Calculated properties

When atomic Al adsorbed on Al-terminated NiAl(100) is calculated with rev-vdW-DF2, the shortest bond from adsorbate Al to surface Al is 2.62 Å. We ran rev-vdW-DF2 on AlH3(N(CH3)3) adsorbed on Al-terminated γ-TiAl(110) precovered with 3.7 CH3CH(CH3)O per nm² (1.37 nm² of surface per periodic cell) (remark: the layer rearranges into a higher form than its reference, and a lower one may exist; it may split as it lands; the search may have missed a lower arrangement of the layer) and found that its shortest bond from adsorbate Al to surface Al is 2.64 Å, its closest Al(ads)–Ti(surf) contact is 2.90 Å, its closest H(ads)–Al(surf) contact is 1.76 Å, its d(Al–N) in the adsorbate is 2.29 Å, its d(C–N) in the adsorbate is 1.47 Å and its longest aluminum-hydrogen bond length in the adsorbate is 1.78 Å. We ran rev-vdW-DF2 on Al(CH$_3$)$_2$Cl/Al-terminated RuAl(100) with an O precoverage of 16.7 nm⁻² (1.07 nm² of surface per periodic cell) (remark: the surface itself rearranges; the layer rearranges into a lower form than its reference; it may split as it lands; the layer has a lower arrangement that the search missed) and found that its shortest bond from adsorbate Al to surface Al is 3.17 Å, its closest Cl(ads)–Al(surf) contact is 2.26 Å, its d(Al–C) in the adsorbate is 1.96 Å and its d(Al–Cl) in the adsorbate is 2.43 Å. When AlF$_3$* on Al-terminated D0₂₃ (tI16) ZrAl$_3$(110) is calculated with rev-vdW-DF2, the shortest bond from adsorbate Al to surface Al is 2.81 Å, the closest Al(ads)–Zr(surf) contact is 2.88 Å, the closest F(ads)–Al(surf) contact is 1.88 Å and the longest aluminum-fluorine bond length in the adsorbate is 1.84 Å. When Al(C5H7O2)Cl$_2$ adsorbed on Al-terminated Ni$_2$Al$_3$(10$\bar{1}$1) (acac: acetylacetonate) is calculated with rev-vdW-DF2, the shortest bond from adsorbate Al to surface Al is 2.84 Å, the closest O(ads)–Al(surf) contact is 1.87 Å, the closest C(ads)–Al(surf) contact is 2.16 Å, the closest Cl(ads)–Al(surf) contact is 2.29 Å, the maximum C–C bond distance in the adsorbate is 1.52 Å and the longest aluminum-oxygen bond length in the adsorbate is 1.94 Å.